Computed values

r2SCAN ΔSCF run on amorphous InGaZnO4 of low density (5.53 g/cm³), Ga atom (neighbours O at 1.84, 1.88 and 1.88 Å; H at 1.58 Å; nearest metal Zn at 2.91 Å; 1.58 Å from the defect) at an O vacancy holding two H (charge 0; as two H on metals; the missing O was bonded to 1 In and 2 Ga; nearest metals Ga at 1.6 Å, In at 2.2 Å, Ga at 2.5 Å, Zn at 2.9 Å and Ga at 3.6 Å) (remark: not checked against measurements; a learned potential made the glass) finished: Ga 2p BE shift vs. mean Ga BE of the defect-free film = -0.03 eV